## pair of neutral Mn and Ba atoms in vacuum, pair energy minus the sum of the isolated-atom energies, lowest state found
scalar-relativistic PBE0 results
remark: not checked against measurements
interaction energy (0.7 Å apart): 655.2 eV
interaction energy (0.8 Å apart): 403.7 eV
interaction energy (0.9 Å apart): 247.6 eV
interaction energy (1 Å apart): 152.6 eV
interaction energy (1.1 Å apart): 96.78 eV
interaction energy (1.2 Å apart): 62.79 eV

## alpha-cristobalite SiO₂(101) with a surface Cl concentration of 4.9 atoms nm⁻², reaction Cl* + aniline → NHPh* + HCl, 1.63 nm² supercell
HSE06-D3(BJ)//r2SCAN+rVV10 results
remark: not checked against measurements
reaction energy (from the separated reactants to the adsorbed products): -0.26 eV
reaction energy (from the separated reactants to the separated products): 0.05 eV
desorption energy of the gaseous product: 0.31 eV

## single Cr atom adsorbed on the bare Ta-terminated θ-TaN(0001) surface
transition-state theory on r2SCAN+rVV10 with rev-vdW-DF2's prefactor results
remark: this method missed its lab check on barriers; the program warned about an electronic state; the slab's magnetism may be an artefact; only a scale, as the barrier is under 3 kT
rate per path of hopping in the easiest direction (250 °C): 2.4e+11 s⁻¹
rate per path of hopping in the easiest direction (400 °C): 3.8e+11 s⁻¹

## gas-phase oxidative addition CoCp(CO) + HI → CoHCpI(CO)
PBE0-D3(BJ)//ωB97X-D3(BJ) results
remark: the same calculation in ωB97M-V missed its lab check on activation energies
activation enthalpy at 298 K (from separated reactants, triplet path): -15.9 kJ/mol